Formula; Space group; Case; Method; Remark; Result
monoclinic HfO2; P21/c; S on O's site next to interstitial F, charge 0, spin 1/2, on the O site with 3 Hf at a mean 2.08 Å, about C1 symmetry, nucleus: S with 3 O at 2.24 to 2.53 Å, 4 Hf at 2.45 to 2.64 Å and 1 F at 2.54 Å, part of the defect and with the most spin; DD-PBE0 on HSE06 geometries; this charge is never the stable one; "C_Q(³³S) -29.6 MHz; net spin within the atom's Voronoi cell 0.515 electrons"
rhombohedral LaAlO3; R-3c; vacancy of Al, net spin 1 μB at charge 0 and 0 μB at charge -1; DD-r²SCAN; "the same atoms are lower as another defect; one charge is never the lowest (negative U); such values missed their lab check"; "reorganization energy in charge state 0, from the optimized geometry of charge state -1 1.39 eV; S (q = 0, from the q = -1 geometry) 51; effective mode energy in charge state 0, one-dimensional 0/-1 configuration coordinate 23 meV; reorganization energy in charge state -1, from the optimized geometry of charge state 0 1.66 eV; S (q = -1, from the q = 0 geometry) 50; effective mode energy in charge state -1, one-dimensional 0/-1 configuration coordinate 29 meV"
RuO4 on fluorinated bixbyite In2O3(111) (3.4 bridging F/nm²); -; molecularly adsorbed at 0.56 per nm²; ωB97M-V//r²SCAN+rVV10; not checked against measurements; adsorption energy E_ads (negative = exothermic) -0.81 eV
gas-phase dissociative electron attachment e⁻ + SbCl2(NEt2) → SbCl2⁻ + NEt2; -; -; B2GP-PLYP-D3(BJ)//ωB97X-D3(BJ); "not checked against measurements; a ground state's spin is unsure"; 0 K thermochemical limit for the reaction 0.62 eV
α-cristobalite SiO2(101) surface with 4.9 single silanol groups per nm²; -; "surface O atom (bonded to H and Si, and to Sn of the adsorbate; donating an H bond to O; level with the adsorbate-free surface's top heavy atom) beside intact adsorbed SnCl2, at a coverage of 0.61/nm²"; r²SCAN on r²SCAN+rVV10 geometries; -; "ground-state partial charge on O from Bader analysis -1.49 e; Bader charge on core-ionised O, counting the hole's positive charge -0.92 e"
wurtzite GaN; P63mc; Be on Ga's site next to P on N's site, in its lowest form at each charge; r2SCAN; not checked against measurements; "E(+/0) - E_VBM 0.09 eV; shift per unit pressure of the (+1/0) defect level measured from the valence band edge, E_T − E_V -8 meV/GPa; pressure coefficient of the energy separation from the (+1/0) level up to the CBM 43 meV/GPa"
α-aluminum(III) oxide; R-3c; interstitial O neighboring Y substituting for Al, charge +2, spin 1, about C1 symmetry, nucleus: O with 3 Al at 1.80 to 1.89 Å and 1 Y at 2.21 Å, 2.16 Å from the atom with the most spin; r²SCAN on HSE06 geometries; in a test radical the isotropic part was over 25% off the all-electron value; "¹⁷O hyperfine coupling (A_xx + A_yy + A_zz)/3 -28.1 MHz; ¹⁷O anisotropic hfi parameter (A∥ − a)/2 -19.2 MHz"
aluminium nitride; -; vacant Al site neighboring Ga substituting for Al, M_tot = 2 μ_B at q = +1, M_tot = 3 μ_B at q = 0; HISS + one-dimensional multiphonon theory with HSE06 coupling; "may be a broken-symmetry spin state; the carrier changes its orbital on the way; such values missed their lab check badly, and real capture can be far faster"; direct multiphonon hole capture cross-section at 300 K, charge state 0 7.8e-17 cm²
ordinary O atom close to the interface between amorphous Al2O3 and the underlying SnO(001); -; 6.1 Å into the amorphous Al2O3 from interface 2, total charge +1, reaction: O-H → H on another O, sought towards the channel's middle; HSE06+D3(BJ) + transition-state theory with a kT/h prefactor; "one path at one site in one model; not checked against measurements"; "log10 of the ZPE-corrected forward rate constant in s⁻¹ at 125 °C 10.9; log10 of the ZPE-corrected forward rate constant in s⁻¹ at 400 °C 11.9; log10 k_−1 (k_−1 in s⁻¹, reverse step, ZPE-corrected) at 125 °C 1.7; log10 k_−1 (k_−1 in s⁻¹, reverse step, ZPE-corrected) at 400 °C 6.5"
O vacancy with added H near the interface of monoclinic HfO2(001) on amorphous SiO2; -; 2.5 Å inside the m-HfO2 layer, measured from interface 1; HSE06; "one site in one model; the passivant doesn't stay bonded at the defect; a nearby site is lower; a lower state of another sort isn't counted; its depth differs with its charge; this method missed its lab check"; height of the +3/+1 charge-state transition level above the valence band maximum of monoclinic HfO2 2.71 eV
non-crystalline Na2Si2O5; -; reaction Si-O + HF → Si-F + H-O of one molecule with one Si-O bond, for cleavage of an individual 1.57 Å Si–O bond chosen for a low-lying transition state, target Si bearing 4 O, departing O shared by 1 Si and 3 Na at 94°, 99° and 127° to that bond; rev-vdW-DF2 on r²SCAN+rVV10 geometries; "barely checked against measurements; a learned potential made the glass; other bonds change too; probably about 0.2 eV too low, to judge by coupled cluster on molecules; the search is unsure in glasses with a metal; includes the molecule's move from another atom, where it may react more easily; the attacked bond doesn't fully break; a higher saddle may lie on the way"; E_TS − E(lowest state of the molecule beside the bond) 0.07 eV
GaN (wurtzite), Fe content 16.7% of cation sites; -; zero pressure, one Ga40Fe8N48 SQS; r²SCAN+rVV10; an electronic state is unsure; "mean basal-plane Born effective charge of Ga (⊥ c) 2.70 e; Z*_33(Ga), mean, with axis 3 along c 2.83 e; mean basal-plane Born effective charge of Fe (⊥ c) 2.36 e; Z*_33(Fe), mean, with axis 3 along c 2.62 e; mean basal-plane Born effective charge of N (⊥ c) -2.64 e; Z*_33(N), mean, with axis 3 along c -2.79 e"
gas-phase ligand exchange Ni(acac)2 + AlH(CH3)2 → NiH(acac) + Al(acac)(CH3)2; -; acac: acetylacetonate; PW6B95-D3(BJ)//ωB97X-D3(BJ); "not checked against measurements; a ground state's spin is unsure"; enthalpy of the transition state at 298 K relative to the separated reactants for step 2 of 2 on the triplet pathway -121.8 kJ/mol
gas-phase dissociative electron attachment e⁻ + GaMe2(hmds) → GaMe2⁻ + hmds; -; hmds: bis(trimethylsilyl)amido; r²SCAN-D4//ωB97X-D3(BJ); not checked against measurements; 0 K thermochemical limit for the reaction 3.01 eV
Sr-doped m-Hf0.5Zr0.5O2 (P21/c), 6.25 cat% Sr, with 3.12% compensating O vacancies; -; polar-phase (001) in-plane lattice, ε_∥ = +2%, this phase in its lowest-energy epitaxial orientation, single quasirandom Hf15Zr15Sr2O62 supercell; PBEsol; not checked against measurements; theoretical band gap (counting any defect levels) 3.72 eV
C; Fd-3m; interstitial Ar, neutral, 1e20 defects/cm³; r²SCAN + T-matrix and Boltzmann transport; this method missed its lab check; "300 K lattice thermal conductivity with phonon MFPs boundary-limited to 20 nm 58.9 W/(m K); 300 K lattice thermal conductivity with phonon MFPs boundary-limited to 100 nm 147 W/(m K); 300 K lattice thermal conductivity with phonon MFPs boundary-limited to 1000 nm 276 W/(m K)"
single Ga adatom on the W(100) surface; -; -; r²SCAN+rVV10; "this method missed its lab check on metal adatoms; the program warned about an electronic state; the slab's magnetism may be an artefact"; adatom adsorption energy, E_ads = E(slab+atom) − E(slab) − E(atom) -4.846 eV
the reaction Ir(CH2CHCH2)(CO)3(g) + 1/4 O2(g) → Ir(s) + CH2CCH2(g) + 3 CO(g) + 1/2 H2O(g); -; -; rev-vdW-DF2; this method missed its lab check, putting depositions too far uphill; "ZPE-uncorrected reaction energy (electronic energies only) 2.04 eV; Δ_rG at 200 °C, p_i = 1 bar for every gas -0.43 eV; Δ_rG at 300 °C, p_i = 1 bar for every gas -0.90 eV; Δ_rG at 400 °C, p_i = 1 bar for every gas -1.36 eV"
O at an interstitial site near the interface between (001)-oriented bixbyite In2O3 and an amorphous Al2O3 overlayer; -; 0.0 Å into the amorphous Al2O3 from interface 2, bonded to 1 Al + 1 In + 1 O at charge +2, bonded to 4 In at charge -2; HISS; "one site in one model; not converged with the cell's size; the same calculation in HSE06 missed its lab check"; +2/0 thermodynamic transition level with respect to the VBM of bixbyite In2O3 1.84 eV
clean monoclinic ZrO2(-111) slab; -; "F atom (in F4W; bonded to W; one of 2 alike) of the adsorbed product of the step WF5* → WF4* + F* (earlier: WF6 dissociates at its bond to F), at a coverage of 0.75/nm²"; HSE06 ΔSCF on r²SCAN+rVV10 geometries; "not checked against measurements; the product may have lower forms"; E_B(F 1s) − E_B(F 1s, F bonded to W in WF6 gas) -2.79 eV
reaction acac* → CH3CCHC(CH3)O* + O* on Al/Cu-terminated η2-CuAl(001) (axes b < c < a); -; acac: acetylacetonate; harmonic transition-state theory on rev-vdW-DF2; this method missed its lab check on barriers; "lg(k_fwd/s⁻¹) at 200 °C 8.9; lg(k_fwd/s⁻¹) at 300 °C 9.3; lg(k_fwd/s⁻¹) at 400 °C 9.7; lg(k_rev/s⁻¹) at 300 °C, site-normalised, unit coverages 5.4"
tantalum(IV) carbide; Fm-3m; Br bound to the C vacancy, Br coordinated by 6 Ta and 12 C, vacancy formation energy included, Br from HBr releasing H2, removed C referenced to elemental C; RPBE on rescaled r²SCAN geometries; not checked against measurements; "solution energy without ZPE correction 6.26 eV; energy of solution corrected for zero-point vibrations using r2SCAN frequencies 6.28 eV"
amorphous mixed oxide of indium, gallium and zinc in the atomic proportions 3:2:1; -; "Zn atom (with a share of the trapped electrons; neighbours O at 1.96, 2.01 and 2.15 Å; nearest metal Ga at 2.70 Å; 2.2 Å from the defect) at interstitial H (charge -1; as a hydroxyl; nearest metals Zn at 2.2 Å, Zn at 2.4 Å, Zn at 2.5 Å, In at 3.0 Å and In at 3.1 Å)"; LAK ΔSCF on r²SCAN geometries; "not checked against measurements; a learned potential made the glass; the structure isn't a minimum in HSE06; it may ionize in a larger cell; metals trap two of the electrons, and in HSE06 such forms are almost never as stable as charge +1; without the cell's charged background, about 0.2 eV higher per unit of positive charge"; Zn 2p XPS binding energy shift vs. the mean over Zn atoms in the defect-free film -0.01 eV
Si on Hf's site near the interface of orthorhombic Hf0.5Zr0.5O2(100) on amorphous SiO2; -; 4.5 Å into the orthorhombic Hf0.5Zr0.5O2 from interface 1, at a site bonded to 7 O; HSE06; "one site in one model; a metastable level; this method missed its lab check; includes rebonding"; "vertical level for charge -1 → 0 above the VBM of orthorhombic Hf0.5Zr0.5O2 2.61 eV; reorganization energy in the final charge state, q = -1 → 0 2.57 eV; configuration coordinate displacement ΔQ for the 0/-1 transition 5.5 amu^½ Å"